Computed values

1. face-centered cubic Ag(100)/cubic CsHgF3(100) junction: r²SCAN+rVV10 shortest interatomic distance across the interface 2.39 Å, interface dipole -0.155 eV
2. bcc Na(110)/C-type Dy2O3(110) junction: r²SCAN+rVV10 shortest interatomic distance across the interface 2.19 Å, interface dipole 1.12 eV
3. cubic LuMg(110)/perovskite NdGaO3(100) junction: r²SCAN+rVV10 shortest interatomic distance across the interface 2.08 Å, interface dipole 0.291 eV
4. bcc V(111)/InSe(0001) [P-6m2] junction: r²SCAN+rVV10 shortest interatomic distance across the interface 2.44 Å, interface dipole -1.56 eV